Q: What does PBEsol give for monoclinic AcNa2S4Y in P2/m, No. 10 (at 4.5 GPa)?
A: The lowest Γ-point phonon frequency excluding acoustic modes (imaginary reported as negative) is 58.83 1/cm.

Q: What does r²SCAN give for Cd2SnZn2Te5 in Imm2?
A: The lattice constant a is 4.488 Å, the b lattice parameter is 23.03 Å, the unit-cell parameter c is 6.631 Å, the ρ is 5.389 g/cm3 and the mean distance to the closest neighbouring atom is 2.739 Å.

Task: estimate the PBEsol result for tetragonal Ni8V in I4/mmm, No. 139.
Answer: volume 10.5 Å³ per atom

Q: What does r²SCAN give for tetragonal C4HgMgN4S4 in I-4, No. 82 (on the lattice of CdHgC4N4S4)?
A: The mean distance to the closest neighbouring atom is 1.467 Å and the average Mg-site bond length (4 nearest neighbors) is 2.039 Å.